Computed values

In (#139) by r²SCAN → density of states within about 0.2 eV of the Fermi level 0.430 states/eV per atom, mean Fermi velocity 15.73 10⁵ m/s, elastic constant C11 47.87 GPa, elastic constant C12 38.64 GPa, elastic constant C13 39.55 GPa, elastic constant C33 47.09 GPa [measured: C11 45.3 GPa (tetragonal, single crystal), C12 40 GPa (single crystal), C13 40.5 GPa (single crystal, 293 K), C33 45.15 GPa (tetragonal, single crystal, 300 K, adiabatic)]
Ga3 In1 Sb4 (#6) by GGA-PBE → bulk modulus 42 GPa
Ag1 Cu1 Sn2 (#187) by GGA-PBEsol → volume 20.3 Å³ per atom
Cu2PbP2Cl2 (Fmm2) by WC (remark: doubtful: it includes the strain energy of another functional's geometry) → energy of formation -0.21 eV per atom